{"formula": "ZrPt2S6", "sg": "#12", "xc": "HSE06 hybrid DFT", "theoretical electronic band gap [eV]": 1.75}
{"formula": "TmAgTe2", "sg": "#166", "xc": "HSEsol", "theoretical electronic band gap [eV]": 0.00}
{"formula": "BaBiSe2F", "sg": "#129", "case": "[110] axis strained by +1.5%, remaining dimensions unchanged", "xc": "GW (G0W0@r2SCAN)", "theoretical electronic band gap [eV]": 1.14}
{"formula": "CdHg4Se5", "sg": "#82", "case": "-4.5% (001) biaxial strain", "xc": "N12", "theoretical electronic band gap [eV]": 0.00}
{"formula": "NaLiB2C2", "sg": "#187", "case": "+3% uniaxial strain parallel to [0001]", "xc": "DFT (PBEsol)", "theoretical electronic band gap [eV]": 0.50}
{"formula": "Rb2SrCaAsP", "sg": "#6", "case": "+1.5% uniaxial strain parallel to [100]", "xc": "HSE06 hybrid DFT", "theoretical electronic band gap [eV]": 1.83}
{"formula": "Cd4ZnHgS6", "sg": "#1", "xc": "B3LYP", "theoretical electronic band gap [eV]": 2.19}
{"formula": "V2Se3", "sg": "#167", "xc": "r2SCAN meta-GGA", "remark": "not the ground state; doubtful", "theoretical electronic band gap [eV]": 0.00}
{"formula": "Sr2AuGa", "sg": "Amm2", "xc": "DFT (PBEsol)", "theoretical electronic band gap [eV]": 0.00}
{"formula": "Pd2Cd", "sg": "P63/mmc", "xc": "r2SCAN meta-GGA", "theoretical electronic band gap [eV]": 0.00}
{"formula": "C2H14F4O5SZr", "sg": "#2", "xc": "r2SCAN+D3(BJ)", "theoretical electronic band gap [eV]": 5.09}
{"formula": "Hf2Ga3", "sg": "Cmcm", "case": "+1.5% uniaxial strain along [010], other dimensions held", "xc": "r2SCAN meta-GGA", "theoretical electronic band gap [eV]": 0.00}
{"formula": "C16H22O8", "sg": "#2", "case": "at a pressure of 3 GPa", "xc": "rVV10", "theoretical electronic band gap [eV]": 2.47}
{"formula": "Ta4Nb5", "sg": "#164", "xc": "HSE12s", "theoretical electronic band gap [eV]": 0.00}
{"formula": "Ru2PtNiAl4", "sg": "#99", "xc": "HISS+SOC", "theoretical electronic band gap [eV]": 0.00}
{"formula": "W2Mo2SeTe7", "sg": "#156", "case": "+2% uniaxial strain parallel to [1-100]", "xc": "GW (G0W0@r2SCAN)", "theoretical electronic band gap [eV]": 0.70}